Simulation summary

Q: What does r2SCAN give for the InZr$_6$Sc(001) surface (space group P4/mmm, No. 123) (ScZr-terminated, with 2 Zr beneath)?
A: The E$_{vac}$ − E$_F$ is 3.48 eV.

Q: What does r2SCAN give for the (20-1) surface of NiPt (space group C2/m) (ending in Ni over Pt)?
A: The magnetic moment within the atomic spheres of the uppermost Ni atoms is 1.10 Bohr magnetons and the magnetic moment within the atomic spheres of the uppermost Pt atoms is 0.39 Bohr magnetons.

Q: What does r2SCAN give for the CuDyAs$_2$(100) surface (space group P4/nmm, No. 129) (CuDyAs2-terminated, with CuDyAs2 beneath)?
A: The tensile surface stress τ averaged over in-plane directions is 0.1 N/m.

Q: What does HSE06 give for the Ga$_7$InN$_8$(021) surface (space group Cm, No. 8) (Ga$_4$N$_3$-terminated, with N beneath, from the bulk band edges)?
A: The EA is 3.73 eV.

Task: estimate the HSE06 result for the Al$_2$Cu$_2$Te$_3$S(110) surface (space group C2, No. 5) (S-terminated, with Al beneath, from the bulk band edges).
Answer: ionization potential 5.63 eV

Task: estimate the r2SCAN result for a dilute Mn solute in Al$_{20}$V$_2$Sc (space group Fd$\bar{3}$m, No. 227) (remark: it replaces Al).
Answer: heat of solution ΔH$_{sol}$ at the solubility limit 0.31 eV, solute misfit volume -2.1 Å³ per solute atom and μ$_{solute}$ 3.8 Bohr magnetons

Q: What does r2SCAN+rVV10 with HSE06 band edges give for a vacant Na site in PrNaTe$_2$ (space group Fd$\bar{3}$m, No. 227) (in the growth that favours it most) (remark: further charges may be stable)?
A: The defect formation energy E^f for a mid-gap Fermi level is 0.78 eV.

Task: estimate the r2SCAN+rVV10 with HSE06 band edges result for K on the Tb site in TbKS$_2$ (space group R$\bar{3}$m, No. 166) (in the growth that favours it most) (remark: further charges may be stable).
Answer: defect formation energy E^f for a mid-gap Fermi level 0.75 eV

Task: estimate the r2SCAN+rVV10 with HSE06 band edges result for Al on Zr's site in Cs2Ac2ZrSe6 (space group C2/m) (in the growth that favours it most).
Answer: defect formation energy E^f for a mid-gap Fermi level 1.72 eV

Q: What does r2SCAN give for the (110) surface of elpasolite Cs2NaBiF6 (space group Fm-3m) (ending in half a plane of F over Cs2NaBiF2)?
A: The E$_{surf}$ is 0.36 J m⁻².

Q: What does r2SCAN give for a random alloy of Ag2Zn0.25Fe0.75SiS4 (space group Pc)?
A: The formation energy from the elements is -0.53 eV/atom.

Task: estimate the r2SCAN result for the Cu$_2$SiSeS$_2$(010) surface (space group Imm2, No. 44) (Cu-terminated, with S beneath, from the bulk band edges).
Answer: EA 4.15 eV